## ZrMo₂O₈ (001) (C2/c) on a CuInSe₂ (110) (I4̄2d) substrate
r2SCAN+rVV10 results
ideal work of separation (W_sep): 0.627 J m-2
minimum interfacial distance: 2.21 Å
interface dipole (ID): 0.113 eV

## junction between InGaAs (43.75% In) and In₀.₃₇₅Al₀.₅₆₂₅Ga₀.₀₆₂₅As on a (001) In₀.₂₅Al₀.₇₅As substrate
HSE06+SOC results
conduction-band offset (In₀.₃₇₅Al₀.₅₆₂₅Ga₀.₀₆₂₅As minus In₀.₄₃₇₅Ga₀.₅₆₂₅As): 0.571 eV
valence-band offset (In₀.₄₃₇₅Ga₀.₅₆₂₅As minus In₀.₃₇₅Al₀.₅₆₂₅Ga₀.₀₆₂₅As): 0.315 eV
calculated bandgap of In₀.₄₃₇₅Ga₀.₅₆₂₅As: 0.743 eV
calculated bandgap of In₀.₃₇₅Al₀.₅₆₂₅Ga₀.₀₆₂₅As: 1.63 eV

## film of TiSi₂ (021) (Cmcm) on Ag₃AsSe₃ (112̄0) (R3c)
r2SCAN+rVV10 with HSE06 band edges results
remark: this method failed a lab check: a barrier's change between two metals on one substrate
n-type Schottky barrier: 1.07 eV
p-type Schottky barrier: 0.280 eV

## CoSi/Si (110) interface
r2SCAN with HSE06 band edges results
n-type Schottky barrier: 0.594 eV
p-type Schottky barrier: 0.525 eV
lab value: CoSi on Si: Schottky barrier for electrons 0.65 eV (n-type), Schottky barrier for holes 0.38 eV (p-type)

## P6/mmm TiB2(10-12) on Cmcm CaPtO3(011)
r2SCAN+rVV10 with HSE06 band edges results
remark: this method failed a lab check: a barrier's change between two metals on one substrate
n-type Schottky barrier: 1.74 eV
p-type Schottky barrier: 1.37 eV

## Tb/CdZnTe₂ (001) interface
DFT (r2SCAN) results
interfacial energy σ: -2.04 J m-2

## Sr2Ti2Sb2OF2 (I4/mmm)
DFT (r2SCAN) results
work of adhesion W_ad on Al(001) (r2SCAN): 1.57 J m-2
W_ad/W_coh with Al(001) (r2SCAN): 0.73

## Nd₂O₂S (0001) (P3̄m1) on a Rb₂SnCl₆ (111) (Fm3̄m) substrate
r2SCAN+rVV10 results
ideal work of separation (W_sep): 0.463 J m-2
minimum interfacial distance: 2.75 Å
interface dipole (ID): 0.522 eV

## MgWO₄ (010) with a Pd (111) overlayer
r2SCAN+rVV10 results
interlayer distance at the interface: 2.19 Å

## TaB₂ (0001) (P6/mmm) on a Sr₃V₂O₈ (0001) (R3̄m) substrate
r2SCAN+rVV10 results
minimum interfacial distance: 2.08 Å
interface dipole (ID): 4.30 eV

## P6/mmm MgB2(10-11) on Pbam Ca2SnO4(111)
r2SCAN+rVV10 with HSE06 band edges results
remark: this method failed a lab check: a barrier's change between two metals on one substrate
n-type Schottky barrier: 0.915 eV
p-type Schottky barrier: 3.56 eV

## Fm-3m Pb(111) on Pnnm InS(101)
r2SCAN+rVV10 results
minimum interfacial distance: 2.80 Å
interface dipole (ID): -0.819 eV

## SrF₂ (111) (Fm3̄m) on a Ge (111) (Fd3̄m) substrate
r2SCAN+rVV10 results
ideal work of separation (W_sep): 0.361 J m-2
minimum interfacial distance: 3.35 Å
interface dipole (ID): -0.0656 eV

## film of NiTe₂ (0001) (P3̄m1) on OsSi (100) (P2₁3)
r2SCAN+rVV10 with HSE06 band edges results
remark: this method failed a lab check: a barrier's change between two metals on one substrate
n-type Schottky barrier: 0.703 eV
p-type Schottky barrier: 0.0916 eV

## R-3m Ba2NF(0001) on P63/mmc MoSe2(0001), fit 2
r2SCAN+rVV10 with HSE06 band edges results
valence-band offset (Ba₂NF minus MoSe₂): 0.709 eV
conduction-band offset (Ba₂NF minus MoSe₂): 1.15 eV

## CuGe₂As₃ (Cc), (010) slab
r2SCAN+rVV10 results
work function: 4.79 eV

## FeB (001) (Pnma) on an AlInP₂ (001) (P4̄m2) [zincblende (100)] substrate
r2SCAN+rVV10 results
remark: this method failed a lab check: work of separation
ideal work of separation (W_sep): 1.68 J m-2

## TiW (100) (Fd3̄m) [bcc (100)] on a PtO₂ (110) (Pnnm) substrate
r2SCAN+rVV10 results
minimum interfacial distance: 1.88 Å
interface dipole (ID): -3.62 eV

## Ni₃Ge (110) (Pm3̄m) on a MoO₂ (100) (P4₂/mnm) substrate, lattice match 2
r2SCAN+rVV10 results
ideal work of separation (W_sep): 2.00 J m-2
minimum interfacial distance: 1.85 Å
Φ(Ni₃Ge) − Φ(MoO₂): -1.89 eV

## NbRh₃ (110) (Pm3̄m) on a CaF₂ (110) (Fm3̄m) substrate
r2SCAN+rVV10 results
remark: this method failed a lab check: work of separation
ideal work of separation (W_sep): 1.41 J m-2

## TbZn (110) (Pm3̄m) on a MgAg (110) (Pm3̄m) substrate
r2SCAN+rVV10 results
ideal work of separation (W_sep): 1.96 J m-2
minimum interfacial distance: 2.62 Å
Φ(TbZn) − Φ(MgAg): -0.471 eV

## ErMg (100) (Pm3̄m) on a NiSi (001) (Pnma) substrate
r2SCAN+rVV10 results
ideal work of separation (W_sep): 3.70 J m-2
minimum interfacial distance: 2.62 Å
Φ(ErMg) − Φ(NiSi): -1.69 eV

## NdS₂ (100) (P2₁/c) on Sb₂Se₃ (100) (Pnma)
r2SCAN+rVV10 with HSE06 band edges results
remark: 4f levels left out
valence-band offset (NdS₂ minus Sb₂Se₃): -0.183 eV
conduction-band offset (NdS₂ minus Sb₂Se₃): -0.508 eV

## MgH₂ (100) (P4₂/mnm) on a GeTe (100) (Fm3̄m) substrate
r2SCAN+rVV10 results
ideal work of separation (W_sep): 0.303 J m-2
minimum interfacial distance: 1.72 Å
interface dipole (ID): -0.339 eV